Computed values

PBEsol gives HgZn$_{2}$CdTe$_{4}$ in #82 a m$_{e}$* of 0.04 m_e.
r2SCAN gives HFeOSe in #6 (ε$_{biax}$ = -3% in the (010) plane, all other strains zero) a magnetic moment per atom of 0.06 μ_B/atom.
r2SCAN gives BiAgTe in #15 (remark: doubtful: the gap is so narrow that the bands may be inverted) a m$_{e}$* of 0.19 m_e.
rSCAN predicts that SnPbS$_{2}$ in #38 (ε$_{biax}$ = +1% in the (001) plane, all other strains zero) has a m$_{e}$* of 0.22 m_e.
LDA gives C$_{6}$H$_{9}$InF$_{3}$NO in #14 (remark: doubtful) a harmonic average of the effective mass of holes over crystal directions of 8.084 m_e.
HSE06 gives Al$_{4}$AgPt$_{2}$Ir in #47 a V/N of 14.5 Å³ per atom.
r2SCAN gives IrTaP in #62 a density of 15.53 g/cm3, a mean nearest-neighbor separation of 2.358 Å, a lattice parameter along the a axis of 6.065 Å, a lattice constant b of 3.952 Å, a cell length c of 7.212 Å and an average distance from the Ir site to its 4 nearest neighbors of 2.426 Å.
PET-OMat-S (machine-learned potential) predicts that NbTa$_{2}$N$_{3}$ in #174 ((0001)-plane biaxial strain: +0.75%) has a V/N of 11.8 Å³ per atom.